With r²SCAN+rVV10 with HSE06 band edges, we obtain for tellurium substituting for iodine (Te(I)) in hafnium tetraiodide in C2/c (8f site at (0.17, 0.12, 0.37)) a transition level above valence band (+1/0) of 0.69 eV, a transition level below conduction band (+1/0) of 2.17 eV, a transition level above valence band (0/-1) of 1.26 eV and a transition level below conduction band (0/-1) of 1.60 eV.
Calculations on the (01-18) surface of CdGaSbSe in R3m (ending in CdGaSb over Se, from the bulk band edges) with r²SCAN+rVV10 yield an electron affinity of 4.3 eV.